Calculated properties

| crystal | case | functional | remark | (-1/-2) charge transition level above the VBM of amorphous In₂O₃ [eV] |
|---|---|---|---|---|
| interstitial O near the interface of amorphous HfO2 on amorphous In2O3 | 6.8 Å into the amorphous In2O3 from interface 1, bonded to 1 In + 2 O at charge +2, bonded to 4 In at charge -2 | r2SCAN | one site in one model; a metastable level in HSE06; the glass itself may hold the carrier; includes a wider rearrangement of the stack; the defect moves or rebonds away from this site; not converged with the cell's size; its depth differs with its charge; the same calculation in HSE06 missed its lab check | 0.83 |